First-principles data

Formula	Symmetry	Case	Method	Remark	Result
cubic Y2O3	Ia-3	germanium replacing yttrium (GeY), 6-coordinate Y site, mean Y–O bond length 2.28 Å, spin-only moments 0 μB (charge -1) and 1 μB (charge -2), charge -1 in a higher-lying local minimum	HISS + one-dimensional multiphonon theory with HSE06 coupling	one vibration describes it poorly; such values missed their lab check badly, and real capture can be far faster	electron capture cross-section σn at 300 K via direct multiphonon emission, defect charge q = -1 before capture 3.1e-19 cm²
amorphous InGaZnO4	-	In atom (bonded to 5 O; 2.20 Å from the defect) at an O vacancy (charge +2; the missing O was bonded to 1 In and 2 Zn; nearest metals Zn at 2.0 Å, In at 2.2 Å, Zn at 2.4 Å, Ga at 2.7 Å and Ga at 2.7 Å)	r2SCAN	not checked against measurements; a learned potential made the glass; without the cell's charged background, about 0.2 eV higher per unit of positive charge; with the core hole its sign may differ	initial-state In 1s binding energy relative to the average for indium in the defect-free film 0.47 eV; ΔEB(In 1s, initial state) with respect to the same site in the defect-free cell 0.36 eV
Au	Fm-3m	La substituting for Au at the (111) coherent twin boundary	r2SCAN (VASP)	not checked against measurements	segregation energy at the site closest to the fault plane (negative = bound) -0.079 eV
α-Ga2O3 (R-3c) containing 2.6×10²¹ cm⁻³ substitutional Ti on Ga sites (6.25% site fraction)	-	periodic charge-neutral dopants, lattice of the undoped crystal from r2SCAN, site point group 1, no spin-orbit coupling	LAK on r2SCAN geometries	not checked against measurements; another form is close in energy, and other methods may prefer it	computed mean energy of the majority-spin in-gap impurity band above the valence band maximum 3.87 eV; computed lower edge of the spin-up (majority) impurity band in the bandgap relative to EV 3.86 eV; computed energy from the top of the valence band to the top of the majority-spin impurity band within the bandgap 3.88 eV; occupancy of the majority-spin in-gap impurity band 100 %; fraction of the majority-spin in-gap impurity band localized on Ti 88 %; contribution of the atoms neighboring Ti to the majority-spin in-gap impurity band 6 %
bixbyite In2O3	-	iridium replacing indium (IrIn), charge +1, spin 1/2, on the In site with 6 O at a mean 2.18 Å, about Ci symmetry, nucleus: In with 6 O at 2.11 to 2.29 Å, 3.35 Å from the atom with the most spin, mean of 2 alike	PBEsol on HSE06 geometries	the isotropic part lacks core polarization	isotropic hyperfine coupling constant a_iso for ¹¹⁵In 221 MHz; ¹¹⁵In anisotropic HF coupling A_aniso (A∥ = A_iso + 2A_aniso) 8.62 MHz
the reaction Ni(CH2CHCH2)2* → Ni(CH2CHCH2)* + CH2CHCH2* on Al/Ni-terminated NiAl(110) precovered with 22.4 Ni per nm²	-	0.94 nm² cell	r2SCAN+rVV10//rev-vdW-DF2	the same calculation in rev-vdW-DF2 missed its lab check on clean surfaces' barriers; the barrier may be too high, as the path starts above the reactants' lowest state; the saddle has no imaginary mode on a rigid slab; the surface itself rearranges; may include the slab's own magnetism; the layer rearranges into a higher form than its reference, and a lower one may exist; the saddle is mainly another motion than the bond's breaking	saddle-point energy with respect to the gaseous reactant -3.17 eV
reactant complex of the gas-phase reaction Hf(CH3O)(MeCp)2(CH3) + cyclo[OSiH2OSiH2OSiH2] → Hf(OSiH2OSiH2OSiH2OCH3)(MeCp)2(CH3)	-	singlet; second reactant: a molecular model of a siloxane ring of three Si; surface modeled: silica	ωB97M-V//ωB97X-D3(BJ)	not checked against measurements	H − H(separated reactants) at 298 K -28.8 kJ/mol
zinc blende ZnO with S on 4.17% of the anion sites	-	unstrained Zn48O46S2 supercell	PBEsol	not checked against measurements	lattice constant a 4.579 Å
ScAl	Pm-3m	vacancy-assisted magnesium migration, at a Sc lattice site with a paired Sc vacancy, rich limits bounded by the pure elements or by spontaneously forming vacancies, no competing compounds included	PBEsol on r2SCAN geometries	the same calculation in r2SCAN missed its lab check; the whole cell distorts, so it may depend on the cell's size; an upper bound; diffusion in real samples may be far faster	activation energy of diffusion with equilibrium vacancies, Sc-rich 2.90 eV; activation energy of diffusion with equilibrium vacancies, Al-rich 1.96 eV
the reaction RuOF4* → RuF4* + O* on Ru(0001) precovered with 11.8 Si per nm²	-	1.02 nm² cell	rev-vdW-DF2	this method missed its lab check on clean surfaces' barriers; the layer has a lower arrangement that the search missed; the surface itself rearranges; no saddle was found on the path; further bonds break past the saddle	maximum energy along the proposed reaction path, relative to the gas-phase reactant -6.94 eV; change in energy of the proposed path's highest point on going from the clean to the covered surface, both measured from the gas -2.40 eV
Ag	Fm-3m	vacancy-assisted iron migration, occupying the Ag lattice site, associated with a missing Ag atom	r2SCAN	this method missed its lab check on differences between solutes	Q with thermal equilibrium vacancies 1.52 eV; extrinsic diffusion activation energy (fixed vacancy concentration) 0.68 eV
Rh(CH2CHCH2)(CO)2(ads) → Rh(CH2CHCH2)(CO)(ads) + CO(ads) on RhAl(110) (Al/Rh termination, Al precoverage 15.8 nm⁻²)	-	slab area 1.01 × 10⁻¹⁴ cm² per cell	RPBE//rev-vdW-DF2	the surface itself rearranges	activation barrier relative to the adsorbed reactant 0.46 eV; saddle-point energy with respect to the gaseous reactant -0.02 eV
α-Al2O3	R-3c	magnesium–carbon complex (MgAl–CAl), charge +3, C1 symmetry, local vibrational mode: the highest of 3, mainly a stretch of O-C	r2SCAN	the ground state's spin is unsure	kinetic energy distribution (KED) fraction for the C atom in the defect 0.73; fraction of the mode's kinetic energy on one O atom 1.28 Å from the defect C atom 0.20; fraction of the mode's kinetic energy on one O atom 1.30 Å from the defect C atom 0.04; angle between the c axis and the displacement of the defect C atom 86 degrees
amorphous In-Ga-Zn oxide (In:Ga:Zn = 1:2:1)	-	O vacancy with one H 2.0 Å away (charge 0; as H on metal; the missing O was bonded to 2 Ga and 1 Zn; the metals nearest to the vacant site are Ga at 1.6 Å, Zn at 2.1 Å, Ga at 2.3 Å, Ga at 3.1 Å and Zn at 3.1 Å)	LAK on r2SCAN geometries	not checked against measurements; a learned potential made the glass; this form is never the stable one in HSE06	standard deviation of the full EPR spectrum due to In, Ga and H hyperfine splittings 59.8 mT; standard deviation σ of the entire In, Ga and H hyperfine pattern in ESR after removing the nucleus with the largest contribution 4.1 mT; spin participation ratio (as a fraction of a cell of about 170 atoms) 0.041
stibnite Sb2S3	Pnma	hafnium replacing antimony (HfSb), Wyckoff 4c, CN = 5 (S), d_avg = 2.70 Å	HSE06	this method missed its lab check	max. stable charge state q 1 e; lower end of the stable charge-state range -1 e
dissociation of adsorbed Mo(PF3)2 into adsorbed Mo(PF3) and PF3 on the (110) surface of tetragonal MoSi2, Mo/Si-terminated	-	-	r2SCAN+rVV10//rev-vdW-DF2	this method puts whole depositions too far uphill; a ligand is bound by another atom than usual	reaction energy relative to isolated adsorbed species, without coadsorbate interactions -0.28 eV
bulk ZnF2	P42/mnm	etch reaction ZnF2(s) + 2 Hacnac(g) → Zn(acnac)2(g) + 2 HF(g) (acnac = 4-iminopent-2-en-2-olate)	HSE06-D3(BJ)//r2SCAN+rVV10	only r2SCAN+rVV10 has a lab check's verdict	overall reaction energy per atom removed 1.62 eV
H interface diffusion at the Cu(111) ∥ α-quartz SiO2(0001) CSL interface (O-terminated)	-	4:1 coincidence cell, rotation angle 0°, SiO2 strained by 2.8% and 2.8%	r2SCAN	this method missed its lab check; an idealized interface	hydrogen interstitial migration energy in the [-101] direction 1.09 eV; hydrogen interstitial migration energy in the [1-21] direction 1.12 eV
Bi3SbTe6	R-3m	silicon interstitial (Si_i), ordered alloy	DD-RSH-CAM	-	minimum Si–Te interatomic distance in charge state +4 2.49 Å; minimum Si–Te interatomic distance in charge state +2 2.84 Å
*CH2CCH + *O → *CHCCH + *OH on Ir(100)	-	-	harmonic transition-state theory on r2SCAN+rVV10//rev-vdW-DF2	the same calculation in rev-vdW-DF2 missed its lab check on barriers	log10 of the forward rate constant in s⁻¹ at 200 °C, per site at unit coverages 3.7; log10 of the forward rate constant in s⁻¹ at 300 °C, per site at unit coverages 5.3; log10 of the forward rate constant in s⁻¹ at 400 °C, per site at unit coverages 6.4; log10 kb (s⁻¹ per site, unit coverages) at 300 °C 6.7
aqueous-phase Hf–O bond breaking by HCl in the Hf(OH)3-OY(OH)2(H2O) cluster modelling doped or mixed-composition HfO2	-	3 extra explicit H2O, [preassociated etchant] = 1 M, via initial coordination of the entering group to the metal	r2SCAN-D4/SMD//B3LYP-D4	this method missed its lab check; includes the metal's uptake of water; the metal may hold too few waters; forms with a further bridge, which can be much lower, were left out	ΔG of TS2 vs. separated reactants (Hf–O cleavage, 25 °C) -88.7 kJ/mol; G(product complex) − G(separated reactants) at 25 °C -118.6 kJ/mol
cluster-model (Si10, H-capped, (100)-like) edge SiF2-Si bond under oxidation by H2O2 with F⁻ in aqueous solution	-	stepwise oxidation mechanism, with 3 additional explicit waters, etchant as a preformed complex at 1 M	r2SCAN-D4/SMD//B3LYP-D4	this method missed its lab check	Gibbs energy change ΔG for forming the prereaction complex from the separated reactants at 25 °C 8.7 kJ/mol; ΔG of TS1 for Si-F bond formation at 25 °C with respect to the separate reactants 13.0 kJ/mol; relative Gibbs energy of the intermediate adduct (25 °C, separated reactants taken as zero) -8.2 kJ/mol; Gibbs energy of the second transition state relative to the separated reactants (2 Si-O bonds form, Si-Si breaks, O-O breaks and 3 H transfers, 25 °C) 4.1 kJ/mol; G(product complex) − G(separated reactants) at 25 °C -524.8 kJ/mol
RhO(CH2CHCHCH2)* fragmentation step giving RhO* + CH2CHCHCH2* on an Rh(100) slab	-	-	RPBE//rev-vdW-DF2	this method puts whole depositions too far uphill	reaction energy relative to isolated adsorbed species, without coadsorbate interactions -0.07 eV
amorphous In-Ga oxide (In:Ga = 1:2)	-	10 non-hydroxyl O atoms (those within 4 Å of the defect) at interstitial H (charge -1; as a hydroxyl; nearest metals Ga at 2.4 Å, Ga at 2.5 Å, Ga at 2.8 Å, In at 2.9 Å and In at 3.2 Å)	r2SCAN	not checked against measurements; a learned potential made the glass; metals trap two of the electrons, and in HSE06 such forms are almost never as stable as charge +1; includes a lasting rearrangement of the glass; without the cell's charged background, about 0.2 eV higher per unit of positive charge	average O 1s XPS binding-energy shift (initial-state approximation, referenced to the same atoms without the defect) -0.13 eV
ferroelectric LiTaO3	R3c	palladium replacing lithium (PdLi)	r2SCAN with HSE06 band edges	a further charge may be stable	max. stable charge state q 3 e; lower end of the stable charge-state range -1 e
beta-Si3N4	P63/m	phosphorus–germanium complex (PSi–GeSi), μ_tot(q = +1) = 0 μB, μ_tot(q = 0) = 1 μB	r2SCAN	one charge is never the lowest (negative U); such values missed their lab check	relaxation energy in charge state +1, from the equilibrium geometry of charge state 0 1.49 eV; Huang–Rhys factor in charge state +1, starting from the geometry of charge state 0 31; effective phonon energy ħΩ in charge state +1, along the +1/0 configuration coordinate 44 meV; relaxation energy in charge state 0, from the equilibrium geometry of charge state +1 0.99 eV; Huang–Rhys factor in charge state 0, starting from the geometry of charge state +1 21; effective phonon energy ħΩ in charge state 0, along the +1/0 configuration coordinate 40 meV
interstitial hydrogen near the interface between GeO2 and Ge(110)	-	5.6 Å into the amorphous GeO2 from interface 2, bonded to 1 O at charge +1, bonded to 1 O at charge -1, Fermi level at the VBM of Ge, against H2 molecules	r2SCAN	one site in one model; not checked against measurements	formation energy, charge state +1 0.25 eV
freestanding (100)-oriented tetragonal ZrO2 (P42/nmc) thin film with a thickness of 8 cation layers	-	indexing cell: 3.6 × 3.6 × 5.2 Å, adsorbate: O (as peroxide), coverage per face: 3 O per 37 Å² cell	r2SCAN+rVV10	not checked against measurements; it may have no barrier to the lower form; only metastable	deviation of the cation interplanar spacing d_1,2 from its bulk value (planes indexed from the higher-vacuum-level surface) -6.5 %; deviation of the cation interplanar spacing d_2,3 from its bulk value (planes indexed from the higher-vacuum-level surface) 3.6 %; deviation of the cation interplanar spacing d_3,4 from its bulk value (planes indexed from the higher-vacuum-level surface) -0.4 %; deviation of the cation interplanar spacing d_4,5 from its bulk value (planes indexed from the higher-vacuum-level surface) -0.6 %; deviation of the cation interplanar spacing d_5,6 from its bulk value (planes indexed from the higher-vacuum-level surface) 1.1 %; deviation of the cation interplanar spacing d_6,7 from its bulk value (planes indexed from the higher-vacuum-level surface) 1.9 %
NbN(100), starting from the clean surface, with 10.3 N per nm² each exchanged for 3 F	-	removal of one surface atom as Nb(g), periodic surface cell, 0.78 nm² in area	rev-vdW-DF2//r2SCAN+rVV10	not checked against measurements; a rebuilt layer, which a real surface needn't reach; an upper bound; the slab may be too thin	E_rem, lowest value among the sites found, any ligands sourced from the surface 9.07 eV
amorphous indium gallium oxide with an atomic In:Ga ratio of 2:1	-	In atom (bonded to 5 O; 3.55 Å from the defect) at an O vacancy holding one H (charge +1; as H on metal; the missing O was bonded to 2 In and 1 Ga; nearest metals In at 1.9 Å, Ga at 2.0 Å, In at 2.5 Å, In at 3.4 Å and In at 3.4 Å)	LAK on r2SCAN geometries	such values missed their lab check, which had only other elements; a learned potential made the glass	indium-115 quadrupolar coupling C_Q 331 MHz
β-Ga2O3	-	sodium replacing gallium (NaGa), Ga sublattice position coordinated by 6 O atoms, mean separation 2.00 Å, total spin magnetization 1 μB (charge state -1), 0 μB (charge state -2)	HSE06	such energies were too low in their lab check	vertical emission energy for recombination of a conduction band electron with the defect in charge state -1 1.48 eV; E_abs for electron photoemission to the conduction band from q = -2 (vertical) 3.71 eV
gas-phase dissociative electron attachment e⁻ + Ti(NCO)(NMe2)3 → Ti(NCO)(NMe2)2⁻ + NMe2	-	-	ωB97M-V//ωB97X-D3(BJ)	not checked against measurements	minimum energy thermochemically required for the reaction at 0 K 2.54 eV